DFT results

Compound, System, Theory, Remark, Result
bare Ru(0001), "reaction C12H28NSi* → CH2* + C11H26NSi* at a full inhibitor layer of (dimethylamino)dimethyl(octyl)silane (bound by SiMe2(nOct)(NMe2) → SiC12H28N* + ½ H2; 1.9 per nm²), 1.57 nm² cell", transition-state theory on optB88-vdW//r2SCAN+rVV10, r2SCAN+rVV10 missed its lab check on layers' densities and losses; some of the layer's molecules broke further as it was packed; the reference surface relaxed to a lower form; with estimated vibrations, "Arrhenius activation energy E_a,f of the forward step, T = 250 °C 0.35 eV; base-10 logarithm of the forward rate constant in s⁻¹ at 250 °C 9.7; base-10 logarithm of the per-site forward rate in s⁻¹ at 250 °C, assuming no reverse reaction 9.7"
amorphous HfO₂ with 6.7 OH/nm², "reaction C8H11O3Si* + H* → C8H12O3Si at a full inhibitor layer of trimethoxy(phenyl)silane (bound by SiPh(OMe)3 + H* → SiC8H11O2* + CH4O; 2.5 per nm²), slab cell with a surface area of 1.19 nm²", transition-state theory on ωB97M-V//r2SCAN+rVV10, r2SCAN+rVV10 missed its lab check on layers' densities and losses; an unconfirmed saddle; one patch of a glass that a learned potential made; with estimated vibrations, "Arrhenius activation energy E_a,f of the forward step, T = 250 °C 1.23 eV; base-10 logarithm of the forward rate constant in s⁻¹ at 250 °C 1.1; log10 k_r (reverse reaction, k_r in s⁻¹) at 250 °C 7.8"
bare TiN(100) surface, "reaction C2H5S* → C2H4 + S* + H* at a full inhibitor layer of diethyl sulfide (bound by Et2S → C2H5S* + C2H5*; 2.2 per nm²), slab cell with a surface area of 1.78 nm²", transition-state theory on r2SCAN+rVV10, this method missed its lab check on layers' densities and losses; with estimated vibrations, "Arrhenius activation energy E_a,f of the forward step, T = 250 °C 1.92 eV; log10(A/s⁻¹) for the forward reaction at 250 °C 13.5; base-10 logarithm of the forward rate constant in s⁻¹ at 250 °C -5.0; log10 k_r (reverse reaction, k_r in s⁻¹) at 250 °C 8.8; E_a for desorption of the gaseous product (Arrhenius, 250 °C) 0.42 eV; log10 of the pre-exponential factor for product desorption in s⁻¹ at 250 °C 15.6"